DFT results

NaLiBa2H6 (space group P4/mmm), Mg substituting for Na, 1 in 4 by HSE06 (remark: doubtful: it includes the strain energy of another functional's geometry) => substitution energy 0.20 eV
Y₃InS (space group Cmcm), Se substituting for S (Se(S)), 1 out of 6 by HSE06 => substitution energy 0.70 eV
Ti₆NbBi (space group Amm2), Pb substituting for Bi (Pb(Bi)), 1 out of 4 by PET-OMat-S (machine-learned potential) => substitution energy 0.17 eV
KScIn₂Br₆ (space group R3), Pb substituting for In (Pb(In)) (site 2 of 2), 1 out of 6 by HSE06 (remark: doubtful: it includes the strain energy of another functional's geometry) => substitution energy 1.24 eV
YAuSi (space group P31m), Li substituting for Au (Li(Au)), 1 out of 9 by PBEsol => substitution energy 0.40 eV
tetragonal copper cadmium germanium selenide, Rh substituting for Ge (Rh(Ge)), 1 out of 4 by PBEsol => substitution energy 1.21 eV
MoIrO₆ (space group P4/mnc), Os substituting for Ir (Os(Ir)), 1 out of 4 by MS-PBEl (remark: doubtful: it includes the strain energy of another functional's geometry) => substitution energy -2.21 eV
aluminum tetraoxycarbide (space group Cmc2₁), Ge substituting for C (Ge(C)), 1 out of 6 by r2SCAN => substitution energy 2.95 eV
stannite Ag₂CdSnS₄, As substituting for S (As(S)), 1 out of 16 by PET-OMat-S (machine-learned potential) => substitution energy 1.31 eV
δ-titanium nitride, Rh substituting for Ti (Rh(Ti)), 1 out of 16 by r2SCAN => substitution energy 5.88 eV
wurtz-stannite Ag₂CdSiS₄, Se substituting for S (Se(S)) (site 1 of 3), 1 out of 16 by r2SCAN => substitution energy 0.34 eV
Mn₃ZnC₂ (space group P6₃/mmc), Cr substituting for Mn (Cr(Mn)) (3-fold site), 1 out of 24 by PBEsol => substitution energy 0.23 eV
chalcopyrite silver indium selenide (space group I4̄2d), W substituting for In (W(In)), 1 out of 8 by r2SCAN => substitution energy 3.24 eV
LaMn₂BSi₂ (space group P4/mmm), Ga substituting for Si (Ga(Si)), 1 out of 8 by r2SCAN+rVV10 (remark: doubtful) => substitution energy 0.05 eV
Nb2Fe3Co (space group R-3m), Ni substituting for Co, 1 in 4 by SevenNet-l3i5 (machine-learned potential) => substitution energy 0.05 eV
dihafnium silicide (space group I4/mcm), Lu substituting for Hf (Lu(Hf)), 1 out of 16 by r2SCAN+rVV10 => substitution energy 0.68 eV